Simulation summary

Q: What does an optimally tuned hybrid (PBE-based, with a spin-orbit correction) give for Al2 Mg2 S1 Se4 (space group P-3m1, trigonal)?
A: The calculated band gap indirectness (E_dir − E_g) from the optimally tuned hybrid is 0.00 eV.

Task: estimate the an optimally tuned hybrid (PBE-based) result for calcite CaCO3 (space group R-3c).
Answer: calculated band gap indirectness (E_dir − E_g) from the optimally tuned hybrid 0.24 eV, tuned amount of Fock exchange in the short range 36.3 % and spread of the Wannier function used for tuning 1.62 Å²

Q: What does an optimally tuned hybrid (PBE-based) give for antifluorite Mg2Si?
A: The calculated band gap indirectness (E_dir − E_g) from the optimally tuned hybrid is 1.86 eV, the tuned amount of Fock exchange in the short range is 15.8 % and the spread of the Wannier function used for tuning is 4.77 Å².

Q: What does an optimally tuned hybrid (PBE-based, with a spin-orbit correction) give for chalcopyrite ZnSiP2 (space group I-42d, tetragonal)?
A: The calculated band gap indirectness (E_dir − E_g) from the optimally tuned hybrid is 0.00 eV.